According to HSE06, the (11-20) facet of YZr<sub>3</sub>C<sub>2</sub>S<sub>2</sub> (P3m1) (3.4 Å thick layer) (remark: doubtful: it includes the strain energy of another functional's geometry) has a surface energy γ of 1.62 J m-2.
At the HSE06 level, the (1 1 0) facet of Zr<sub>2</sub>Co<sub>2</sub>Sn (Cmmm) (7.4 Å thick layer) shows a calculated band-gap energy of 0.00 eV.
At the HSE12s level, a substitutional Pb impurity at the Sn site in La<sub>3</sub>Sn<sub>4</sub>Bi (I4/mcm) (1 out of 16) shows a DOS within ~0.4 eV of E<sub>F</sub> of 0.473 states/eV per atom.
According to PBEsol, the (1 1 0) facet of TiMnAl<sub>2</sub> (P4/mmm) (5.9 Å thick layer) has a DOS within ~0.2 eV of E<sub>F</sub> of 0.927 states/eV per atom, a spin polarization ratio near the Fermi energy of -11.26 % and a largest single-site spin moment (m<sub>max</sub>) of 2.769 μB.